orthorhombic CsUCuSe<sub>3</sub> (Cmcm), +1% isotropic strain within the (100) plane
functional: SevenNet-l3i5 (machine-learned potential)
energy relative to the unstrained structure: 1.036 meV/atom
direction-averaged in-plane stress σ<sub>ip</sub> (positive for tension): 0.541 GPa

Pt3Cu4 (R3m), +3% biaxial strain in the (10-10) plane, other dimensions held
functional: EAM (force field)
energy relative to the unstrained structure: 24.21 meV/atom
direction-averaged in-plane stress σ<sub>ip</sub> (positive for tension): 9.176 GPa

rhombohedral In<sub>3</sub>GaAl<sub>3</sub>P<sub>7</sub> (R3m), +2% biaxial strain in (0001), no Poisson relaxation
functional: MACE-MPA-0 (machine-learned potential)
energy relative to the unstrained structure: 10.79 meV/atom
direction-averaged in-plane stress σ<sub>ip</sub> (positive for tension): 3.577 GPa

β-MoB (Cmcm), uniaxial strain ∥ [010]: +0.8%
functional: PET-MAD-S 1.6 (machine-learned potential)
energy relative to the unstrained structure: 0.689 meV/atom
uniaxial tensile stress (negative in compression): 2.569 GPa

tetragonal MgZrF<sub>6</sub> (P4/mmm), +2.4% isotropic strain within the (001) plane
functional: GGA-PBEsol
energy relative to the unstrained structure: 12.48 meV/atom
direction-averaged in-plane stress σ<sub>ip</sub> (positive for tension): 5.256 GPa

tetragonal ordered Sr<sub>0.5</sub>Ca<sub>0.5</sub>Ni<sub>4</sub>Sn<sub>2</sub> (I422), +1.6% isotropic strain within the (110) plane
functional: PET-OMat-S (machine-learned potential)
energy relative to the unstrained structure: 2.615 meV/atom
direction-averaged in-plane stress σ<sub>ip</sub> (positive for tension): 1.575 GPa

InGa2AlAs4 (Pm), +1.5% uniaxial strain along [100]
functional: GGA-PBEsol
energy relative to the unstrained structure: 1.555 meV/atom
uniaxial tensile stress (negative in compression): 1.420 GPa

rhombohedral In<sub>6</sub>WO<sub>12</sub> (R-3), -0.75% isotropic strain within the (11-20) plane
functional: r²SCAN
energy relative to the unstrained structure: 1.310 meV/atom
direction-averaged in-plane stress σ<sub>ip</sub> (positive for tension): -2.010 GPa

RhSn2 (Cmce), +2% uniaxial strain along [100], other dimensions held
functional: HSE
energy relative to the unstrained structure: 4.631 meV/atom
uniaxial tensile stress (negative in compression): 3.670 GPa

hexagonal CsVCl<sub>3</sub> (P6<sub>3</sub>/mmc), +1.5% isotropic strain within the (0001) plane
functional: PET-OMat-S (machine-learned potential)
energy relative to the unstrained structure: 1.115 meV/atom
direction-averaged in-plane stress σ<sub>ip</sub> (positive for tension): 0.388 GPa

Co2NiCu3Sn2 (Pm), +0.5% uniaxial strain along [001]
functional: SevenNet-0 (machine-learned potential)
energy relative to the unstrained structure: 0.102 meV/atom
uniaxial tensile stress (negative in compression): 0.476 GPa

monoclinic ordered Rb<sub>0.5</sub>K<sub>0.5</sub>Cu<sub>2</sub>Cl<sub>2</sub>I (Pm), +1.5% isotropic strain within the (100) plane
functional: PET-OMat-S (machine-learned potential)
energy relative to the unstrained structure: 0.719 meV/atom
direction-averaged in-plane stress σ<sub>ip</sub> (positive for tension): 0.249 GPa